First-principles data

At the r2SCAN+rVV10 level, a C atom (in a molecule with no bond to the surface; bonded to 3 H and C; 0.5 Å below the adsorbate-free surface's top heavy atom) of intact adsorbed GaEt3 on amorphous SiO2 with 4.1 OH per nm² (coverage 0.69 per nm²) (remark: one small patch, and a learned potential made the glass; the surface is metastable, as it has a lower form) shows a d(C–H) of 1.10 angstrom and a length of the C–C bond of 1.53 angstrom. According to r2SCAN+rVV10, a C atom (in C13H17HfO; bonded to H, 2 C and Hf; one of 8 alike) of the adsorbed product of the step Si-H* + Hf(MeCp)2Me(OMe) → Si-Hf(MeCp)2(OMe)* + CH4 on H–Si(100)(2×1) with one Si–H bond per dimer atom (at a coverage of 0.85/nm²) (remark: the product may have lower forms) has a d(C–H) of 1.08 angstrom, a shortest C–C bond length of 1.40 angstrom, a largest bond length d(C–C) of 1.43 angstrom, a d(C–Hf) of 2.50 angstrom and a vertical distance above the highest heavy atom of the adsorbate-free surface of 3.3 angstrom. At the r2SCAN+rVV10 level, a C atom (bonded to H and 2 O) of intact adsorbed HCOOH on clean CoSi2(111) with the surface stacking sequence Si/Co/Si (at a coverage of 0.91/nm²) (remark: at best metastable, as a reacted form is lower) shows a d(C–H) of 1.09 angstrom, a smallest bonded C–O distance of 1.25 angstrom, a largest bond length d(C–O) of 1.28 angstrom and a vertical distance above the highest heavy atom of the adsorbate-free surface of 2.7 angstrom. At the r2SCAN+rVV10 level, a C atom (in C2H5Zn; bonded to 2 H, C and Zn) of the adsorbed product of the step ZnEt2 → ZnEt* + Et* on clean Ru(0001) (at a coverage of 0.99/nm²) (remark: the product may have lower forms) shows a d(C–H) of 1.09 angstrom, a length of the C–C bond of 1.53 angstrom, a d(C–Zn) of 1.96 angstrom and a vertical distance above the highest heavy atom of the adsorbate-free surface of 4.0 angstrom. At the r2SCAN+rVV10 level, a C atom (bonded to H and 2 O) of intact adsorbed HCOOH on amorphous Al2O3 surface at a coverage of 7.2 F atoms per nm² (at a coverage of 0.90/nm²) (remark: one small patch, and a learned potential made the glass; the surface is metastable, as it has a lower form) shows a d(C–H) of 1.09 angstrom, a smallest bonded C–O distance of 1.23 angstrom, a largest bond length d(C–O) of 1.28 angstrom and a vertical distance above the highest heavy atom of the adsorbate-free surface of 1.0 angstrom. At the r2SCAN+rVV10 level, a C atom (in CH5GaN; bonded to 3 H and Ga) of the adsorbed product of the step N-GaMe2* + NH3 → N-GaMe(NH2)* + CH4 (earlier: GaMe3 binds at N-H and loses Me as CH4) on β-Si3N4(0001) surface with 6.0 NH2 and 6.0 NH groups per nm² (at a coverage of 0.67/nm²) (remark: the product may have lower forms) shows a d(C–H) of 1.09 angstrom, a d(C–Ga) of 1.99 angstrom and a vertical distance above the highest heavy atom of the adsorbate-free surface of 2.0 angstrom. According to r2SCAN+rVV10, a C atom (bonded to 3 H and C) of intact adsorbed acetic acid on hydroxylated m-HfO2(-111) slab with 2.3 singly coordinated and 2.3 bridge-bonded OH groups per nm² of surface (at a coverage of 0.76/nm²) (remark: at best metastable, as a reacted form is lower) has a d(C–H) of 1.09 angstrom, a length of the C–C bond of 1.49 angstrom and a vertical distance above the highest heavy atom of the adsorbate-free surface of 2.1 angstrom. At the r2SCAN+rVV10 level, a C atom (in CH3O; bonded to 3 H and O) of reacted Si(nPr)(OMe)3 (split into C5H13O2Si (on Mo) and CH3O (on Mo)) on clean Mo(110) (at a coverage of 0.65/nm²) (remark: other products may be lower) shows a d(C–H) of 1.09 angstrom, a d(C–O) of 1.44 angstrom and a vertical distance above the highest heavy atom of the adsorbate-free surface of 2.9 angstrom. At the r2SCAN+rVV10 level, a C atom (in CH3; bonded to 3 H, and to Ir of the surface) of the adsorbed product of the step InMe3 → InMe2* + Me* on clean Ir(111) (at a coverage of 0.98/nm²) (remark: the product may have lower forms) shows a d(C–H) of 1.09 angstrom, an interatomic distance of the C-Ir bond (adsorbate to substrate) of 2.11 angstrom and a vertical distance above the highest heavy atom of the adsorbate-free surface of 2.2 angstrom. At the r2SCAN+rVV10 level, a C atom (in C11H22HfN3; bonded to H and 2 C, and to Al and Ru of the surface) of reacted HfCp(NMe2)3 (split into C11H22HfN3 (on Al and Ru) and H (on Ru)) on clean RuAl(110) (at a coverage of 1.00/nm²) (remark: other products may be lower) shows a d(C–H) of 1.13 angstrom, a shortest C–C bond length of 1.45 angstrom, a largest bond length d(C–C) of 1.49 angstrom, an interatomic distance of the C-Al bond (adsorbate to substrate) of 2.15 angstrom, an interatomic distance of the C-Ru bond (adsorbate to substrate) of 2.44 angstrom and a vertical distance above the highest heavy atom of the adsorbate-free surface of 1.7 angstrom.